CHCHCCCH* → CHCCCH* + CH* on Si-terminated IrSi(011) (b < a < c) was studied in r²SCAN+rVV10//rev-vdW-DF2 (remark: not checked against measurements), where its ΔE_r (each adsorbed species calculated separately) equals 1.42 eV.
Within RPBE//r²SCAN+rVV10, the etch step *WO + *Cl → WOCl(g) (the W is an adatom, and takes Cl from the terrace) on W(110) with a terrace Cl density of 3.5 per nm² (1.13 nm² supercell) (remark: not checked against measurements; the open-shell product is less sure) is found to have an E_rxn to the isolated products of 4.23 eV, an E_des(product) of 5.11 eV and an E_des of the product from its lowest-energy adsorbed state found of 5.27 eV.
Within optB88-vdW//rev-vdW-DF2, the reaction CH3C* → CH3* + C* on Mo(111) (remark: not checked against measurements) is found to have a ΔE_r (each adsorbed species calculated separately) of 0.06 eV.
The reaction Si-N + H2S → Si-SH + H-N of one molecule with one Si-N bond in hydrogenated amorphous silicon nitride (SiN:H) with 20% H (modelled as Si44N62H26) (at one 1.75 Å bond picked as typical, with the attacked Si bonded to 4 N, and the leaving N to 3 Si at angles of 112° and 124° to the bond) was studied in r²SCAN on r²SCAN+rVV10 geometries (remark: the same calculation in r2SCAN+rVV10 missed its lab check on reaction energies; the glass is a bond-switching model; other bonds change too; the attacked bond doesn't fully break), where its energy change on reaction, starting from the free gas and the gas-free glass (negative when favoured) equals 5.80 eV.
dissociation of adsorbed CH2CH into CH2C* and H* on Si-terminated NbSi2(10-12) was studied in rev-vdW-DF2 (remark: not checked against measurements), where its ΔE_r (each adsorbed species calculated separately) equals -0.12 eV.
The reaction O-H* + Hf(NMe2)4 → O-Hf(NMe2)3* + HNMe2 (Hf(NMe2)4 = tetrakis(dimethylamido)hafnium) at a full inhibitor layer of (dimethylamino)trimethylsilane (bound by SiMe3(NMe2) + H* → SiC3H9* + C2H7N; 2.7 per nm²), less one molecule per cell, on amorphous WO3 with 4.1 OH per nm² (a model of tungsten's native oxide) (1.46 nm² cell) was studied in r²SCAN+rVV10 (remark: not checked against measurements; may be too low, as electrons probably enter the slab's coarsely sampled conduction band; one patch of a glass that a learned potential made), where its E(adsorbed products) − E(separated reactants) equals -0.46 eV and its ΔE_rxn (separated reactants → separated products) equals -0.36 eV.
Within rev-vdW-DF2, the surface reaction SiClF* → SiF* + Cl* on the Si-terminated PtSi(011) surface (axes b < a < c) (remark: not checked against measurements) is found to have a ΔE_r (each adsorbed species calculated separately) of -0.38 eV.
The etch step (*Ge)2(*GeF)SiF → the surface without it + SiF2(g) (SiF2 leaving, with its neighbour's F; Ge in place of three of the site's Si neighbours) on Si(100) 2×1 with both atoms of every dimer bearing one F (1.18 nm² supercell) was studied in HSE06-D3(BJ)//r²SCAN+rVV10 (remark: r2SCAN+rVV10 missed its lab check on desorption; for the first to leave a perfect terrace), where its E_rxn to the isolated products equals 3.17 eV.